Computed values

Task: estimate the PBEsol result for HfInSeS (space group R3m).
Answer: atomic volume 23 Å³ per atom

Task: estimate the r²SCAN result for MgPtCu4 (space group F-43m).
Answer: atomic volume 13 Å³ per atom